Simulation summary

crystal  symmetry  system  functional  remark  result
α-Sr2VO4  I4/mmm  (001) surface, 6.4 Å film  DFT (PBE)  -  density of states within about 0.2 eV of the Fermi level 0.408 states/eV per atom; spin polarisation near the Fermi level 84.40 %; largest spin moment on one atom 0.570 μB
FeCo8Se4S4  I4/mmm, #139  -  DFT (PBEsol)  -  volume 14.2 Å³ per atom
ordered Hf0.5Zr0.5O2  I41/a, #88  -  RPBE  doubtful: it includes the strain energy of another functional's geometry  energy of formation -3.24 eV per atom
boron arsenide (BAs)  -  V_B⁰ in a sheet, supercell of 32 atoms, under boron-rich conditions  DFT (PBEsol)  doubtful  defect formation energy 2.55 eV
YScN2  P4/mmm, #123  -  DFT (PBEsol)  -  volume 12.8 Å³ per atom
RhCo  Pmmn, #59  (100) surface plane, t_film = 7.8 Å  optB88-vdW  -  work function 4.41 eV
Ni2AsBi  P-6m2, #187  (11-20) surface plane, t_film = 3.8 Å  DFT (PBEsol)  -  work function 4.14 eV
ordered Hf0.75Zr0.25O2  P-42m, #111  V_O⁰ (10-fold site), 24-atom supercell, referenced to the pure elements  SevenNet-0+D3(BJ) (machine-learned potential)  -  defect formation energy 6.67 eV
Zr2VN3  P-3m1, #164  (10-10) surface plane, t_film = 5.4 Å  PET-OMAD-S (machine-learned potential)  -  surface energy 2.36 J/m²
Ag2Al3  C2/m, #12  (001) surface plane, t_film = 5.0 Å  r2SCAN meta-GGA  doubtful: it includes the strain energy of another functional's geometry  surface energy 0.99 J/m²
Si6SnC5  P31m, #157  -  PBEsol+D3(BJ)  -  energy of mixing from SiSn and SiC in the P-6m2 structure 174.1 meV/atom
W3S4Se2  Cm, #8  two-dimensional structure, 2-layer stack  HSE06 hybrid DFT  doubtful  electron affinity 4.33 eV